Compound, Space group, Theory, Remark, Energy of mixing from Al3P2As and Al3P2Sb in the Imm2 structure [meV/atom]
Al6AsP4Sb, "Cm, No. 8", LAK, doubtful: it includes the strain energy of another functional's geometry, 7.427